Simulation summary

At the PBEsol on r2SCAN+rVV10 geometries level, an unsupported (110) slab of rutile TiO2 (space group P42/mnm) containing 4 cation layers (2×1 in-plane cell, uptake of 4 HF per face per 38 Å²) (remark: not checked against measurements; these methods wrongly put other TiO2 phases below rutile) shows a 0 K formation energy E_f relative to bulk rutile (P42/mnm) and HF(g) of -305.2 meV per cation.